Computed values

At the LDA on r²SCAN+rVV10 geometries level, a shorted metal-ferroelectric-metal structure of Pca2_1 Hf0.5Zr0.5O2(001) with Mo(110) as top and bottom electrodes (sharp-interface monodomain model, 8 cation planes, ordered alloy supercell, Mo (bcc, Im-3m) strained to the film's in-plane cell, cubic fluorite reference for P) (remark: the same calculation in r2SCAN+rVV10 missed its lab check; includes any change in the interface's bonding) shows an electron barrier change ΔΦ_n upon polarization switching (away from the electrode minus toward it) of 0.07 eV.

At the PBEsol on r²SCAN+rVV10 geometries level, a short-circuited Pt(111)/wurtzite Al0.67Sc0.33N(0001)/Pt(111) capacitor (8 cation planes thick, ordered alloy with zigzag chains of the rarer cation, fcc Pt strained to fit the film, abrupt single-domain model, with Hf in place of all the outermost cations at its top interface, at the bottom electrode) (remark: the same calculation in r2SCAN+rVV10 missed its lab check; includes any change in the interface's bonding) shows an electron barrier change ΔΦ_n upon polarization switching (away from the electrode minus toward it) of -0.31 eV.

At the TASK on r²SCAN+rVV10 geometries level, (001)-oriented polar orthorhombic Hf0.5Zr0.5O2 (space group Pca2_1) between short-circuited titanium-terminated TiN(111) electrodes (8 cation planes thick, ordered alloy, rock-salt TiN strained to fit the film, abrupt single-domain model, polarization counted from cubic fluorite, with 1/2 O added for each outermost cation at its top interface, at the bottom electrode) (remark: the same calculation in r2SCAN+rVV10 missed its lab check; electrons in the film probably pin an interface's barrier; includes any change in the interface's bonding) shows an electron barrier change ΔΦ_n upon polarization switching (away from the electrode minus toward it) of 0.59 eV.

At the PBEsol on r²SCAN+rVV10 geometries level, a shorted metal-ferroelectric-metal structure of Pca2_1 Hf0.5Zr0.5O2(111) with Ru(0001) as top and bottom electrodes (6 cation planes thick, ordered alloy, hcp Ru strained to fit the film, abrupt single-domain model, polarization counted from cubic fluorite, with Mo in place of the metal of the electrode's first plane at its top interface, at the top electrode) (remark: the same calculation in r2SCAN+rVV10 missed its lab check; includes any change in the interface's bonding) shows an electron barrier change ΔΦ_n upon polarization switching (away from the electrode minus toward it) of -0.12 eV.

At the RPBE on r²SCAN+rVV10 geometries level, a short-circuited Mo(110)/wurtzite Al0.67Sc0.33N(0001)/Mo(110) capacitor (8 cation planes thick, ordered alloy with zigzag chains of the rarer cation, bcc Mo strained to fit the film, abrupt single-domain model, with Al in place of all the outermost cations at its top interface, at the top electrode) (remark: the same calculation in r2SCAN+rVV10 missed its lab check; includes any change in the interface's bonding) shows an electron barrier change ΔΦ_n upon polarization switching (away from the electrode minus toward it) of -0.36 eV.

At the RPBE on r²SCAN+rVV10 geometries level, a shorted capacitor of polar (Pca21) Hf0.5Zr0.5O2 (001) between W(110) electrodes (8 cation planes thick, ordered alloy, bcc W strained to fit the film, abrupt single-domain model, polarization counted from cubic fluorite, with Sr in place of all the outermost cations and 1 O removed for each outermost cation at its top interface, at the top electrode) (remark: the same calculation in r2SCAN+rVV10 missed its lab check; includes any change in the interface's bonding) shows an electron barrier change ΔΦ_n upon polarization switching (away from the electrode minus toward it) of -1.49 eV.

According to TASK on r²SCAN+rVV10 geometries, a shorted capacitor of polar (Pca21) HfO2 (111) between Ru(0001) electrodes (6 cation planes thick, hcp Ru strained to fit the film, abrupt single-domain model, polarization counted from cubic fluorite, with 1/2 O added and 1/2 H added for each outermost cation at its top interface, at the bottom electrode) (remark: the same calculation in r2SCAN+rVV10 missed its lab check; includes any change in the interface's bonding) has an electron barrier change ΔΦ_n upon polarization switching (away from the electrode minus toward it) of -0.21 eV.